{"formula": "Ge (germanium)", "case": "substitutional Mn (MnGe), at the measured lattice, charge -1, spin 2, about Cs symmetry, nucleus: Ge with 4 Ge at 2.42 to 2.46 Å, 4.06 Å from the atom with the most spin, mean of 2 alike", "xc": "DD-PBE0 on HSE06 geometries", "remark": "the isotropic part lacks core polarization", "isotropic ⁷³Ge hyperfine coupling a [MHz]": -3.38, "axial ⁷³Ge hyperfine coupling b (A∥ = a + 2b) [MHz]": -0.25}